Computed values

Task: estimate the PET-OMAD-S+D3(BJ) (machine-learned potential) result for Cl5 Na4 Tl1 in Immm, orthorhombic.
Answer: bulk modulus B_0 28 GPa

Task: estimate the r2SCAN result for Ge1 Hf1 Ru1 in P6̄m2, hexagonal (at the lattice parameters of NbRuGe).
Answer: elastic Debye temperature θ_D 313.9 K

Q: What does SG4 give for Cu1 Lu1 P2 in P4/nmm, tetragonal?
A: The volume per atom is 15.5 A^3/atom.

Q: What does WC give for Au1 Ge1 In1 S4 in I4̄, tetragonal?
A: The volume per atom is 23.4 A^3/atom.

Task: estimate the BEEF-vdW result for V3 W2 in C2/m, monoclinic.
Answer: density of states N(E) averaged over approximately E_F ± 0.2 eV 1.127 states/eV per atom

Task: estimate the r2SCAN result for Cr2 Ir1 Rh1 Zr4 in P4/mmm, tetragonal.
Answer: total magnetic moment per atom 0.27 μ_B/atom

Task: estimate the r2SCAN result for InGaAs2 in P3m1 (remark: doubtful: the gap is so narrow that the bands may be crossed or inverted).
Answer: theoretical bandgap 0.05 eV
In the lab, Ga0.5In0.5As (alloy) shows a band gap of 0.8 eV (polycrystal, 100 K, direct, n = 5e16 to 2.5e18 cm-3, photoconductivity).

Q: What does r2SCAN give for Pt2Pb3 in P-3m1?
A: The volume per atom is 24.5 A^3/atom.

Task: estimate the HSE06 result for LaAu2GaO4 in C2/m.
Answer: theoretical min. direct gap 2.188 eV

Task: estimate the HISS result for Bi1 Sc1 in R3̄m, rhombohedral (at the lattice parameters of AmBi).
Answer: density of states N(E) averaged over approximately E_F ± 0.4 eV 0.097 states/eV per atom

Q: What does PBEsol give for B1 Fe6 Ga1 In1 in P6̄, hexagonal (FM)?
A: The total magnetic moment per atom is 1.46 μ_B/atom.

Task: estimate the r2SCAN result for Co3 Mn1 Ni2 Pd2 in P4̄m2, tetragonal.
Answer: volume per atom 12.3 A^3/atom

Task: estimate the PBEsol result for Lu1 Mn1 Rh2 in Pmmm, orthorhombic.
Answer: density of states N(E) averaged over approximately E_F ± 0.4 eV 0.553 states/eV per atom and largest on-site spin moment 3.658 Bohr magnetons

Q: What does r2SCAN give for BaLaFeTiO6 in I-4 (remark: not the ground state)?
A: The volume per atom is 12.5 A^3/atom.

Task: estimate the r2SCAN result for ordered In₀.₇₅Ga₀.₂₅As₀.₅Sb₀.₅ in Pmm2, orthorhombic (under biaxial strain of +1.5% in the (001) plane).
Answer: maximum distance from As to its first-shell neighbors 2.680 angstrom and strain component in the direction normal to (001) -1.569 %

Task: estimate the mBEEF result for C26H8Br2F14N2O4 in P-1 (at 2 GPa).
Answer: CBM effective mass 2.32 mₑ

Q: What does r2SCAN give for Cs2PbTe2 in Ibam (+2.4% biaxial strain in the (001) plane)?
A: The volume per atom is 53.3 A^3/atom.

Task: estimate the r2SCAN result for ordered In₀.₅Al₀.₅P₀.₅As₀.₅ in I4₁md, tetragonal.
Answer: power reflection coefficient at 589 nm 43.40 %, index of refraction at 589 nm 4.271, extinction coefficient κ (λ = 589 nm) 1.549, index of refraction at 193 nm 1.362 and extinction coefficient κ (λ = 193 nm) 2.541

Task: estimate the BEEF-vdW result for Be1 Mg1 Se4 Zn2 in I4̄2m, tetragonal.
Answer: orientationally averaged effective hole mass (harmonic average) 0.350 mₑ

Task: estimate the HSE06 result for Mn1 Mo1 Ni2 Ti4 in P4/mmm, tetragonal.
Answer: enthalpy of formation -0.12 eV/atom

Q: What does PBEsol give for Pd3Zn8 in C2/m?
A: The wavenumber of the lowest-lying optical phonon at the Brillouin zone centre (negative if imaginary) is 66.75 cm^-1.

Q: What does PBEsol give for CoAg8 in I4/mmm?
A: The volume per atom is 16.1 A^3/atom.

Task: estimate the PBEsol result for FePd4Ni4 in I4/mmm.
Answer: volume per atom 12.5 A^3/atom

Task: estimate the r2SCAN result for F6 Li1 Os1 in R3̄, rhombohedral.
Answer: largest on-site spin moment 2.286 Bohr magnetons